Computed values

At the DFT (r2SCAN) level, the (010) facet of ScNbCo2Bi2 [Pmn2_1] (ScBi-terminated, with Co beneath, from the bulk band edges) shows an IP of 3.91 eV.

According to r²SCAN+rVV10, the (10-11) surface of SrMg2Sb2 [P-3m1] (ending in Mg over Sb, from the bulk band edges) has an IP of 3.93 eV.

According to DFT (r2SCAN), the (110) facet of MgGa2SiAs4 [I-42m] (MgSiAs2-terminated, with As beneath, from the bulk band edges) has an IP of 5.15 eV.

At the hybrid DFT (HSE06) level, the (010) facet of PdF4 [Fdd2] (terminated by a half layer of F, with a half layer of F and Pd beneath, from the bulk band edges) (remark: The electron affinity lies outside the usual range, so it may be wrong) shows an IP of 12.78 eV.

At the DFT (r2SCAN) level, the (100) facet of Sr3NF3 [Pm-3m] (Sr2NF-terminated, with SrF2 beneath, from the bulk band edges) shows an IP of 2.25 eV.

At the hybrid DFT (HSE06) level, the (001) surface of CaP4 [P21/c] (ending in half a plane of P over Ca, from the bulk band edges) shows an IP of 3.94 eV.

According to r²SCAN+rVV10, the (010) surface of Mg2HgSe3 [Cc] (ending in MgHgSe2 over Mg2Se2, from the bulk band edges) has an IP of 6.36 eV.

According to hybrid DFT (HSE06), the (10-12) facet of CdZnTe2 [P3m1] (terminated by a half layer of Te, with Zn beneath, from the bulk band edges) has an IP of 6.13 eV.

At the hybrid DFT (HSE06) level, the (001) facet of Ti2Pt2GaBi [I-42d] (terminated by a half layer of Pt, with Ti beneath, from the bulk band edges) shows an IP of 4.67 eV.

According to hybrid DFT (HSE06), the (102) surface of L-SbOF [Pnma] (ending in half a plane of Sb over F (out of OF), O and Sb, from the bulk band edges) has an IP of 5.69 eV.

According to hybrid DFT (HSE06), the (001) surface of NaPr2IrO6 [P21/c] (ending in 2 O over NaIr, from the bulk band edges) (remark: 4f levels left out) has an IP of 5.77 eV.

At the DFT (r2SCAN) level, the (010) facet of SnB5O7F3 [Cmc2_1] (terminated by 2 F, with F beneath, from the bulk band edges) shows an IP of 7.95 eV.

At the hybrid DFT (HSE06) level, the (010) surface of MgSn2F6 [P21/c] (ending in F over F and SnF, from the bulk band edges) shows an IP of 7.52 eV.

At the hybrid DFT (HSE06) level, the (100) facet of Ca2Ni3O8 [C2/m] (Ca-terminated, with 4 O beneath, from the bulk band edges) shows an IP of 3.89 eV.

According to DFT (r2SCAN), the (10-1) facet of SrNb2O6 [C2/m] (O-terminated, with O and Nb beneath, from the bulk band edges) has an IP of 7.39 eV.

According to r²SCAN+rVV10, the (102) facet of ZrSeS2 [P2_1/m] (terminated by a half layer of S, with Se, a half layer of S and Zr beneath, from the bulk band edges) has an IP of 5.56 eV.